{"compound": "Ba15VP48", "space_group": "P1", "method": "r2SCAN+rVV10", "cell volume per atom [Å³/atom]": 24.7}
{"compound": "Ca2Sn2As3P", "space_group": "C2", "method": "DFT-HSE06", "calculated band gap [eV]": 1.45}